{"compound": "VMnNi2Sb2", "space_group": "F-43m", "method": "r²SCAN", "magnetization M [Bohr magnetons per atom]": 1.00}
{"compound": "Hf2 N2 O1", "space_group": "R3̄m", "method": "HSE", "magnetization M [Bohr magnetons per atom]": 0.00}
{"compound": "F8 Hf1 Mn1", "space_group": "P4₂/mmc", "method": "r²SCAN", "remark": "the magnetic order is undecided", "magnetization M [Bohr magnetons per atom]": 0.00}
{"compound": "Mn2Au3Sb3", "space_group": "I-4m2", "method": "r2SCAN+rVV10", "magnetization M [Bohr magnetons per atom]": 1.08}
{"compound": "In1 Pd3 Si4", "space_group": "P2₁/m", "method": "r²SCAN", "magnetization M [Bohr magnetons per atom]": 0.00}
{"compound": "O5 Pd1 Te2", "space_group": "P4̄2₁m", "method": "HSE06+D3", "magnetization M [Bohr magnetons per atom]": 0.00}
{"compound": "O8 Pd1 Ti3", "space_group": "P2/m", "method": "HSE", "magnetization M [Bohr magnetons per atom]": 0.00}
{"compound": "Ge2 V1 Zr1", "space_group": "P2₁/m", "method": "r²SCAN", "magnetization M [Bohr magnetons per atom]": 0.00}
{"compound": "Ba1 O6 Ti1 Y2", "space_group": "C2/m", "method": "r²SCAN", "magnetization M [Bohr magnetons per atom]": 0.00}
{"compound": "N2 Na1 O6 Rb1", "space_group": "Pc", "method": "r²SCAN", "magnetization M [Bohr magnetons per atom]": 0.00}
{"compound": "Cs2 F8 Ni3", "space_group": "C2/m", "method": "r2SCAN+U", "remark": "the magnetic order is undecided", "magnetization M [Bohr magnetons per atom]": 0.15}
{"compound": "Ge2 Ni1 Zr2", "space_group": "C2/m", "method": "r²SCAN", "magnetization M [Bohr magnetons per atom]": 0.00}